Simulation summary

PBEsol ΔSCF on r2SCAN+rVV10 geometries predicts that a surface O atom (bonded to 3 Hf, and to B of the adsorbate; 1.1 Å below the adsorbate-free surface's top heavy atom) beside intact adsorbed BH3 on hydroxylated monoclinic HfO2(-111), with 2.3 terminal OH and 2.3 bridging OH per nm² (coverage 0.76 per nm²) (remark: its lab check passed, but had no case like this) has a binding energy E_b of the oxygen 1s level with respect to the vacuum level of the surface without adsorbates (calibrated to one measured line) of 536.63 eV and an O 1s binding energy shift relative to the substrate peak of 1.29 eV.